First-principles data

Within PET-OMat-S (machine-learned potential), CdZnTe2 [#160] is found to have a lowest zone-center optical phonon frequency (negative if imaginary) of 33.10 1/cm.
PdPtNi [#156] was studied in EAM (force field), where its lowest zone-center optical phonon frequency (negative if imaginary) equals 72.40 1/cm.
Ru3Ge [#221] was studied in DFT (LDA), where its lowest zone-center optical phonon frequency (negative if imaginary) equals -98.05 1/cm.
V3Te4 [P63/m] was studied in MACE-MPA-0 (machine-learned potential) (remark: doubtful: it relaxed to a cell whose proportions differ from the given one's by over 8%), where its lowest zone-center optical phonon frequency (negative if imaginary) equals 47.81 1/cm.
chalcopyrite MgSiN2 [#122] (under biaxial strain of -2.4% in the (001) plane) was studied in CHGNet 0.3.0 (machine-learned potential), where its lowest zone-center optical phonon frequency (negative if imaginary) equals 250.4 1/cm.
SnPb2Si3Ge6 [#157] (under biaxial strain of -0.8% in the (0001) plane) was studied in DFT-r2SCAN, where its lowest zone-center optical phonon frequency (negative if imaginary) equals 44.57 1/cm.
Ga4PAs2Sb [#6] was studied in PET-MAD-S 1.6 (machine-learned potential), where its lowest zone-center optical phonon frequency (negative if imaginary) equals 53.46 1/cm.
Within PET-OMat-S (machine-learned potential), WGeC2 [#156] is found to have a lowest zone-center optical phonon frequency (negative if imaginary) of 93.88 1/cm.
HfTi3CN [#38] was studied in PET-OMAD-S (machine-learned potential), where its lowest zone-center optical phonon frequency (negative if imaginary) equals 111.1 1/cm.
TiGe2O6 [#21] was studied in SevenNet-0 (machine-learned potential), where its lowest zone-center optical phonon frequency (negative if imaginary) equals -66.83 1/cm.
Sc3V3N8 [P-6] was studied in PET-OMat-S (machine-learned potential), where its lowest zone-center optical phonon frequency (negative if imaginary) equals 75.91 1/cm.
Within DFT-PBEsol, BaAg5 [#191] (fixed BaSn5 cell) is found to have a lowest zone-center optical phonon frequency (negative if imaginary) of -55.61 1/cm.
TaPF [#156] was studied in DFT (LDA), where its lowest zone-center optical phonon frequency (negative if imaginary) equals 205.4 1/cm.
Within LDA+U, H2NiO2 [#164] is found to have a lowest zone-center optical phonon frequency (negative if imaginary) of 354.7 1/cm.
anatase-type ZrO2 (under biaxial strain of +1% in the (001) plane) was studied in DFT-PBEsol, where its lowest zone-center optical phonon frequency (negative if imaginary) equals 135.8 1/cm, its mean clamped-ion dielectric constant equals 4.488, its static refractive index n(0) averaged over directions equals 2.118 and its signed birefringence (n_ε − n_ω) equals -0.044. In experiments on unstrained ZrO2 (baddeleyite, P21/c), the size of the birefringence is 0.07 (greatest minus least index). In experiments on unstrained ZrO2 (phase not stated), the electronic permittivity is 4.8 (from refractive index squared) and the refractive index is 2.05.
NaAs [#123] was studied in optB88-vdW, where its lowest zone-center optical phonon frequency (negative if imaginary) equals 142.9 1/cm.